DFT results

crystal, space group, case, theory, remark, result
C10H20N6NiO8S2, P-1, under 2 GPa pressure, HSE06+D3(BJ), doubtful: the cell isn't fully relaxed, computed band gap Eg 3.71 eV
Cd5OTe4, I-4m2, under 0.5 GPa pressure, HSE06, -, computed minimum direct energy gap 1.277 eV
Ta5Ni, P4/mmm, -, PBEsol, -, lowest optical phonon frequency at Γ (imaginary shown as negative) 62.12 cm⁻¹
Zn4O3Te, I-42m, -, MACE-MPA-0 (machine-learned potential), -, modulus of rigidity (Hill average) 32.26 GPa; VRH Young's modulus 86.19 GPa; elastic stiffness c11 114.0 GPa; elastic stiffness c12 72.08 GPa; elastic stiffness c13 76.10 GPa; elastic stiffness c33 110.5 GPa
Ta2SnS6, P1, P1-type ordering, SG4, doubtful: it includes the strain energy of another functional's geometry, formation energy -0.72 eV atom⁻¹
SrFeBi2O6, R3, +2% uniaxial deformation along [0001], r²SCAN, -, maximum site-projected spin moment 4.041 Bohr magnetons; strain energy Es 1.399 meV per atom; applied uniaxial stress (σ > 0 for tension) 1.698 GPa
Ta2MoSe4Te2, P-6m2, -, vdW-DF-cx, -, density of states N(E) averaged over approximately EF ± 0.2 eV 0.732 states/eV per atom
MgBe3Se4, P-43m, -1.5% biaxial strain in the (001) plane, HSE06, -, "computed minimum direct energy gap 3.506 eV; harmonic average of the effective mass of holes over crystal directions 0.442 m_0; strain energy Es 3.372 meV per atom; average in-plane normal stress (+ tensile, − compressive) -1.746 GPa"